DFT results

gas-phase dissociative ionization e⁻ + Ta(NEt)H3 → TaH3 + NEt⁺ (rearranged) + 2 e⁻ by CCSD(T)//ωB97X-D3(BJ) (remark: not checked against measurements) → 0 K thermochemical limit for the reaction 13.69 eV
gas-phase dissociative electron attachment e⁻ + pyrazine → C4H3N2 (SMILES [c]1cnccn1) + H⁻ by CCSD(T)//ωB97X-D3(BJ) (remark: not checked against measurements) → 0 K thermochemical limit for the reaction 3.87 eV
gas-phase DEA pathway of Re(OH)$_2$ with Re(OH)⁻ as the ionic fragment and OH as the neutral fragment by CCSD(T)//ωB97X-D3(BJ) (remark: not checked against measurements; includes a large, rough spin-orbit shift; a ground state's spin is unsure) → 0 K thermochemical limit for the reaction 3.62 eV
reaction LuS(g) + e⁻ → Lu⁺(g) + S⁻(g) + e⁻ by r2SCAN-D4//ωB97X-D3(BJ) (remark: not checked against measurements) → 0 K thermochemical limit for the reaction 9.20 eV
dissociative ionization of gaseous GaCl$_3$(AsH$_3$) into GaCl$_2$(AsH$_3$) + Cl⁺ + 2 e⁻ by electron impact by r2SCAN-D4//ωB97X-D3(BJ) (remark: not checked against measurements) → 0 K thermochemical limit for the reaction 17.26 eV
gas-phase ion-pair formation e⁻ + SnMe3(NC4H8) → SnMe3⁻ + NC4H8⁺ (rearranged) + e⁻, ligand: pyrrolidino by ωB97M-V//ωB97X-D3(BJ) (remark: not checked against measurements) → 0 K thermochemical limit for the reaction 6.32 eV
Br-atom loss on electron ionization of gaseous VBr$_2$ (products: VBr⁺ + Br + 2 e⁻) by CCSD(T)//ωB97X-D3(BJ) (remark: not checked against measurements) → 0 K thermochemical limit for the reaction 11.62 eV
gas-phase ion-pair formation e⁻ + Mg(vinyl)2 → Mg(vinyl)⁺ + C2H3⁻ + e⁻ by ωB97M-V//ωB97X-D3(BJ) (remark: not checked against measurements) → 0 K thermochemical limit for the reaction 9.06 eV
dissociative electron capture by gaseous WF$_2$(OH) to give WF(OH)⁻ and atomic fluorine by ωB97M-V//ωB97X-D3(BJ) (remark: not checked against measurements; a ground state's spin is unsure) → 0 K thermochemical limit for the reaction 4.48 eV
the gas-phase dissociative ionization e⁻ + ZrCl3(Me-amd) → ZrCl2(Me-amd)⁺ + Cl + 2 e⁻, Me-amd: N,N'-dimethylacetamidinato by ωB97M-V//ωB97X-D3(BJ) (remark: not checked against measurements) → 0 K thermochemical limit for the reaction 10.62 eV
electron-induced heterolytic cleavage LaBr$_2$(NH$_2$) → LaBr(NH$_2$)⁺ + Br⁻ in the gas phase by B2GP-PLYP-D3(BJ)//ωB97X-D3(BJ) (remark: not checked against measurements) → 0 K thermochemical limit for the reaction 6.91 eV
gas-phase dissociative ionization e⁻ + MoMeF2 → MoF2⁺ + CH3 + 2 e⁻ by CCSD(T)//ωB97X-D3(BJ) (remark: not checked against measurements) → 0 K thermochemical limit for the reaction 11.45 eV